Computed values

| Compound | Space group | System | Method | Remark | Result | lab value |
|---|---|---|---|---|---|---|
| HgSbSeS₂ | - | nanosheet | HSE06@PBE | - | calculated E_g^dir 1.900 eV | - |
| PtMgPb | Imma | - | PET-OMAD-S (machine-learned potential) | - | cell volume per atom 20 Å3/atom | - |
| SnTaBa₂O₆ | P4/mmm, tetragonal | +2.4% biaxial strain in the (100) plane | PET-OMat-S (machine-learned potential) | - | cell volume per atom 16 Å3/atom | - |
| RuNiCuAl3 | P4mm | - | PET-OMat-S (machine-learned potential) | - | lowest q = 0 optical phonon frequency ν_opt (minus sign if imaginary) 118.8 1/cm | - |
| ZnCdCu₂O₄ | Pm, monoclinic | - | r2SCAN meta-GGA | - | volumetric mass density 6.083 g cm⁻³; average distance from each atom to its closest neighbor 1.977 Å; lattice parameter along the a axis 5.368 Å; length of lattice vector b 3.255 Å; c-axis length 5.762 Å; interaxial angle β in the conventional cell 90.90 degrees | - |
| HfGeSi₄N₈ | I-4, tetragonal | -4.5% biaxial strain in the (001) plane | DFT (PBE) | - | cell volume per atom 11 Å3/atom | - |
| Ti₃Mg₂O₈ | P6₃mc, hexagonal | - | PBE0 | - | calculated E_g^dir 5.101 eV | - |
| AlFeMg₃O₆ | R3m, rhombohedral | - | r2SCAN meta-GGA | - | magnetization M 0.0 μB/atom | - |
| tungstenite (WS₂) | P6₃/mmc, hexagonal | - | r²SCAN+rVV10 | - | isotropic shear modulus μ (Hill approximation) 43.74 GPa; E_Hill 106.4 GPa; second-order elastic constant C11 259.4 GPa; second-order elastic constant C12 61.63 GPa; second-order elastic constant C13 11.75 GPa | WS2 (P63/mmc): Young's modulus 302.4 GPa (monolayer) |
| SnCuAg₂ | P3m1, trigonal | at 5 GPa | SevenNet-0 (machine-learned potential) | - | cell volume per atom 18 Å3/atom | - |
| hexagonal Li3P | P63/mmc | - | HSE06@PBE | - | calculated bandgap 1.3 eV | - |
| NaBiZr2O6 | P4/mmm | - | optB88-vdW | - | electron effective mass 0.43 mₑ | - |
| C15 Fe₂Zr | Fd-3m, cubic | - | DFT (PBEsol) | - | lattice parameter along the a axis 6.935 Å; volumetric mass density 8.082 g cm⁻³; average distance from each atom to its closest neighbor 2.593 Å; shortest Zr–neighbor distance in the first coordination shell 2.875 Å; longest Zr bond length in the first coordination shell 3.003 Å | a = 7.074 Å (C15 Laves, polycrystal, X-ray diffraction), density 7614 kg/m³ (C15 Laves, polycrystal, theoretical density from lattice constant, XRD) |
| Ni₂Fe₂Mn | P4/mmm, tetragonal | -2.25% uniaxial strain along [001], other dimensions held | DFT (PBE) | doubtful | average distance from each atom to its closest neighbor 2.489 Å; shortest Ni–neighbor distance in the first coordination shell 2.489 Å; longest Ni bond length in the first coordination shell 2.501 Å | - |
| FeNi2O4 | Fd-3m | +1.6% biaxial strain in the (001) plane | RPBE | doubtful | electronic density of states near the Fermi level (within about 0.4 eV) 0.814 states/eV per atom | - |
| AlB2-type MoB₂ | - | -2% biaxial strain in the (0001) plane | DFT (PBEsol) | - | ε_⊥ (normal to the (0001) plane) 2.075 % | - |